* PdAu3Ag5Sn3 (space group P3m1): hybrid DFT (HSE06) D(E) averaged from about 0.4 eV below to about 0.4 eV above EF 0.290 states/eV per atom
* CuTiGe (space group P6_3mc), neutral Cu-site vacancy (V_Cu), 36-atom host supercell: DFT (PBEsol) D(E) averaged from about 0.4 eV below to about 0.4 eV above EF 0.501 states/eV per atom
* Mg2Cu3Ga (space group P6_3/mmc): TPSS D(E) averaged from about 0.4 eV below to about 0.4 eV above EF 0.276 states/eV per atom
* AuCuIn (space group I4mm): vdW-DF-cx D(E) averaged from about 0.4 eV below to about 0.4 eV above EF 0.308 states/eV per atom
* Fe3Pt4PdNi4 (space group Pm), neutral Fe-site vacancy (V_Fe) (next to 5 Ni and 7 Pt), 24-atom host supercell: DFT (PBEsol) D(E) averaged from about 0.4 eV below to about 0.4 eV above EF 0.885 states/eV per atom, spin polarisation near the Fermi level -37.13 %, net μ_spin per cell 24.39 μ_B, highest spin moment of any atom 3.117 μ_B
* Ir4Mg3Si (space group Fmmm): hybrid DFT (HSE06) D(E) averaged from about 0.4 eV below to about 0.4 eV above EF 0.229 states/eV per atom
* α-tin (space group Fd-3m): vdW-DF-cx D(E) averaged from about 0.4 eV below to about 0.4 eV above EF 0.092 states/eV per atom
* MgYCu (space group P-62m): DFT (LDA) D(E) averaged from about 0.4 eV below to about 0.4 eV above EF 0.859 states/eV per atom
* MnPd6In (space group P4/mmm): hybrid DFT (HSE06) D(E) averaged from about 0.4 eV below to about 0.4 eV above EF 0.515 states/eV per atom, spin polarisation near the Fermi level -29.75 %, highest spin moment of any atom 4.468 μ_B
* V3Mo4 (space group R-3), Hf substituting for Mo (next to 2 Mo and 6 V), 1 in 16: r2SCAN+SOC D(E) averaged from about 0.4 eV below to about 0.4 eV above EF 0.799 states/eV per atom
* Au10Zn2Bi (space group P-1), neutral Au-site vacancy (V_Au) (14-fold site), 26-atom host supercell: hybrid DFT (HSE06) D(E) averaged from about 0.4 eV below to about 0.4 eV above EF 0.273 states/eV per atom
* La4Sb3O4 (space group C2), neutral La vacancy (site 2 of 3), 33-atom cell: DFT (r2SCAN) D(E) averaged from about 0.4 eV below to about 0.4 eV above EF 0.268 states/eV per atom
* Sc6SeS5 (space group C2/m), O atom occupying a S lattice site (O_S) (site 2 of 3), 1 of 20 replaced: DFT (PBEsol) D(E) averaged from about 0.4 eV below to about 0.4 eV above EF 0.522 states/eV per atom
* Sc4AsTe4 (space group I4/m): hybrid DFT (HSE06) D(E) averaged from about 0.4 eV below to about 0.4 eV above EF 0.326 states/eV per atom
* MnCo3Ga2 (space group P-3m1): SOGGA D(E) averaged from about 0.4 eV below to about 0.4 eV above EF 0.685 states/eV per atom, spin polarisation near the Fermi level 33.88 %, highest spin moment of any atom 2.887 μ_B
* ThNp3O4Se4 (space group I4mm): DFT (r2SCAN) (remark: doubtful) D(E) averaged from about 0.4 eV below to about 0.4 eV above EF 0.640 states/eV per atom, spin polarisation near the Fermi level 94.79 %